{"compound": "Fe2GaSb", "space_group": "No. 4", "system": "-2.4% equibiaxial strain in (001)", "method": "PBE", "density of states within about 0.2 eV of the Fermi energy [states/eV per atom]": 0.902, "electron spin polarization in an energy window around E_F [%]": -55.93, "highest spin moment of any atom [Bohr magnetons]": 1.786, "strain energy per atom [meV per atom]": 11.00, "avg. in-plane stress (+ = tension) [GPa]": -4.987}
{"compound": "SrCaCo2O5", "space_group": "Pmmm", "method": "PBEsol", "density of states within about 0.2 eV of the Fermi energy [states/eV per atom]": 0.621, "electron spin polarization in an energy window around E_F [%]": -86.67, "highest spin moment of any atom [Bohr magnetons]": 2.032}
{"compound": "InGaAs2", "space_group": "No. 166", "method": "PBE", "density of states within about 0.2 eV of the Fermi energy [states/eV per atom]": 0.577}
{"compound": "NiFe2Co", "space_group": "No. 139", "method": "PW91", "density of states within about 0.2 eV of the Fermi energy [states/eV per atom]": 1.099, "⟨v_F⟩ [10⁵ m/s]": 2.683, "electron spin polarization in an energy window around E_F [%]": -28.99, "highest spin moment of any atom [Bohr magnetons]": 2.527}
{"compound": "Zr2VCN2", "space_group": "No. 164", "method": "PBEsol", "remark": "doubtful", "density of states within about 0.2 eV of the Fermi energy [states/eV per atom]": 0.444}
{"compound": "GaAl2", "space_group": "No. 164", "method": "SCAN", "density of states within about 0.2 eV of the Fermi energy [states/eV per atom]": 0.356, "⟨v_F⟩ [10⁵ m/s]": 14.18}
{"compound": "PtFe", "space_group": "R-3m", "method": "revTPSS", "density of states within about 0.2 eV of the Fermi energy [states/eV per atom]": 0.742, "⟨v_F⟩ [10⁵ m/s]": 4.598, "electron spin polarization in an energy window around E_F [%]": -51.87, "highest spin moment of any atom [Bohr magnetons]": 2.870, "lab value": "PtFe (chemically ordered): ordered moment 2.8 μB (for Fe, neutron diffraction)"}
{"compound": "Li2Ca", "space_group": "No. 227", "method": "PBEsol", "density of states within about 0.2 eV of the Fermi energy [states/eV per atom]": 0.863}
{"compound": "SnSb2Te4", "space_group": "No. 119", "system": "at p = 4 GPa", "method": "LDA", "remark": "doubtful", "density of states within about 0.2 eV of the Fermi energy [states/eV per atom]": 0.253}
{"compound": "MoTaSe2Te2", "space_group": "No. 156", "method": "LDA (VWN)", "density of states within about 0.2 eV of the Fermi energy [states/eV per atom]": 0.533}
{"compound": "Ta2S5", "space_group": "Cmmm", "system": "at 4.5 GPa", "method": "LDA", "density of states within about 0.2 eV of the Fermi energy [states/eV per atom]": 0.546}
{"compound": "CoAg", "space_group": "No. 99", "method": "PBE", "density of states within about 0.2 eV of the Fermi energy [states/eV per atom]": 0.934, "electron spin polarization in an energy window around E_F [%]": -65.86, "highest spin moment of any atom [Bohr magnetons]": 1.720}
{"compound": "Ca3Ce3Sn2", "space_group": "No. 47", "method": "PBEsol", "density of states within about 0.2 eV of the Fermi energy [states/eV per atom]": 2.466, "electron spin polarization in an energy window around E_F [%]": 53.47, "highest spin moment of any atom [Bohr magnetons]": 0.972}
{"compound": "Fe4Co3Ni", "space_group": "No. 25", "system": "-1% equibiaxial strain in (010)", "method": "PBE", "density of states within about 0.2 eV of the Fermi energy [states/eV per atom]": 0.976, "electron spin polarization in an energy window around E_F [%]": -54.75, "highest spin moment of any atom [Bohr magnetons]": 2.546}
{"compound": "CuO", "system": "sheet, uniaxially strained in-plane by +2.4%, normal to a shortest lattice vector, remaining dimensions unchanged", "method": "LDA", "density of states within about 0.2 eV of the Fermi energy [states/eV per atom]": 0.458, "in-plane uniaxial stress (+ tensile, − compressive) [N/m]": 2.544}
{"compound": "BaSrFeBiO6", "space_group": "F-43m", "method": "PBEsol", "remark": "doubtful", "density of states within about 0.2 eV of the Fermi energy [states/eV per atom]": 0.150, "electron spin polarization in an energy window around E_F [%]": -80.42}
{"compound": "ScTaB2", "space_group": "No. 31", "system": "-0.75% [010] uniaxial strain", "method": "PBEsol", "density of states within about 0.2 eV of the Fermi energy [states/eV per atom]": 0.514, "strain energy per atom [meV per atom]": 0.754, "axial stress under uniaxial loading (tensile positive) [GPa]": -2.643}
{"compound": "LuY", "space_group": "No. 166", "method": "PBE", "density of states within about 0.2 eV of the Fermi energy [states/eV per atom]": 1.584, "⟨v_F⟩ [10⁵ m/s]": 3.046, "relative energy vs. the P-6m2 polymorph [meV per atom]": 33.95}
{"compound": "Nb4CN3", "space_group": "No. 47", "method": "PBE", "density of states within about 0.2 eV of the Fermi energy [states/eV per atom]": 0.478}
{"compound": "ScIrSb", "space_group": "P-62m", "method": "r2SCAN", "density of states within about 0.2 eV of the Fermi energy [states/eV per atom]": 0.487}
{"compound": "Sr2VNbO6", "space_group": "No. 123", "system": "-2.25% equibiaxial strain in (001)", "method": "PBE+U", "density of states within about 0.2 eV of the Fermi energy [states/eV per atom]": 0.263, "electron spin polarization in an energy window around E_F [%]": 97.07, "highest spin moment of any atom [Bohr magnetons]": 1.726}
{"compound": "Au3In2Sn", "space_group": "No. 12", "method": "PBE", "density of states within about 0.2 eV of the Fermi energy [states/eV per atom]": 0.287}
{"compound": "PrBi2O4I", "space_group": "No. 123", "system": "at p = 12 GPa", "method": "PBEsol", "density of states within about 0.2 eV of the Fermi energy [states/eV per atom]": 1.054, "electron spin polarization in an energy window around E_F [%]": 96.78, "highest spin moment of any atom [Bohr magnetons]": 1.727}
{"compound": "CoFe", "space_group": "Cmmm", "system": "at 6 GPa", "method": "PBE", "density of states within about 0.2 eV of the Fermi energy [states/eV per atom]": 0.765, "⟨v_F⟩ [10⁵ m/s]": 4.073, "electron spin polarization in an energy window around E_F [%]": -58.96, "highest spin moment of any atom [Bohr magnetons]": 2.631, "lab value": "Fe0.5Co0.5 (B2, Pm-3m) at ambient pressure: ordered moment 3 μB (for Fe, ordered alloy, approximate value, polarised neutron diffraction)"}
{"compound": "rock salt ZrN", "space_group": "No. 225", "system": "+0.75% [001] uniaxial strain", "method": "revPBE", "density of states within about 0.2 eV of the Fermi energy [states/eV per atom]": 0.345, "⟨v_F⟩ [10⁵ m/s]": 9.872, "strain energy per atom [meV per atom]": 0.971, "axial stress under uniaxial loading (tensile positive) [GPa]": 3.388}
{"compound": "LiPt6Pd", "space_group": "No. 123", "system": "-3% axial strain along [001] at fixed cross-section", "method": "PW91", "density of states within about 0.2 eV of the Fermi energy [states/eV per atom]": 0.998}
{"compound": "FeSi2", "space_group": "No. 123", "method": "r2SCAN", "density of states within about 0.2 eV of the Fermi energy [states/eV per atom]": 0.340}
{"compound": "CuGaS2", "space_group": "No. 156", "method": "PBE", "density of states within about 0.2 eV of the Fermi energy [states/eV per atom]": 0.111}
{"compound": "Pt2GeSi", "space_group": "Pmc21", "system": "+0.8% uniaxial strain along [100]", "method": "PBEsol", "density of states within about 0.2 eV of the Fermi energy [states/eV per atom]": 0.231, "strain energy per atom [meV per atom]": 0.425, "axial stress under uniaxial loading (tensile positive) [GPa]": 1.103}
{"compound": "ZrWS2", "space_group": "No. 25", "method": "rev-vdW-DF2", "density of states within about 0.2 eV of the Fermi energy [states/eV per atom]": 0.538, "⟨v_F⟩ [10⁵ m/s]": 4.724}
{"compound": "Li2AuGe", "space_group": "No. 216", "system": "in the Li2AuSn lattice", "method": "PBEsol", "density of states within about 0.2 eV of the Fermi energy [states/eV per atom]": 0.285, "⟨v_F⟩ [10⁵ m/s]": 8.938}
{"compound": "IrRhPt6", "space_group": "No. 187", "method": "r2SCAN", "density of states within about 0.2 eV of the Fermi energy [states/eV per atom]": 1.733}